First-principles data

Crystal; Symmetry; Case; Functional; Remark; Result
ordered ZnS0.25Te0.75; R3m, No. 160; Sb_Te defect (site 2 of 3), 1 of 12 replaced; HSE; -; computed energy of the lowest unoccupied state relative to the highest occupied state 0.000 eV
WMoAl2N4; P3m1, No. 156; B_N defect (next to 4 Al), 1 of 16 replaced; GGA-PBEsol; doubtful: the cell isn't fully relaxed; computed energy of the lowest unoccupied state relative to the highest occupied state 0.000 eV
LiFeTi2O6; R3, No. 146; neutral V_O defect (site 2 of 2), 40-atom simulation cell; DD-r²SCANH; not the ground state; "computed energy of the lowest unoccupied state relative to the highest occupied state 0.541 eV; total magnetic moment per cell 18 Bohr magnetons; largest local spin magnetic moment μ_spin 4.133 Bohr magnetons"
In6N2P3As; P3m1, No. 156; O_N defect (site 2 of 2), 1 of 8 replaced; r²SCAN+rVV10; -; computed energy of the lowest unoccupied state relative to the highest occupied state 0.000 eV
ZnS; P3m1, No. 156; Ru_Zn defect (site 5 of 8), 1 of 24 replaced; HSE; -; "computed energy of the lowest unoccupied state relative to the highest occupied state 0.771 eV; total magnetic moment per cell 2 Bohr magnetons; largest local spin magnetic moment μ_spin 1.390 Bohr magnetons"
In2Ga2PSb3; Amm2, No. 38; neutral P_Ga defect (next to 4 Sb), 32-atom simulation cell; MS-B86bl; -; computed energy of the lowest unoccupied state relative to the highest occupied state 0.000 eV
In3Ga5P2Sb6; Pmm2, No. 25; S_P defect (next to 2 Ga and 2 In), 1 of 4 replaced; HSE; -; computed energy of the lowest unoccupied state relative to the highest occupied state 0.000 eV
CdZnIn4O8; C2/m, No. 12; -; PBEsol+D3(BJ); -; computed energy of the lowest unoccupied state relative to the highest occupied state 0.101 eV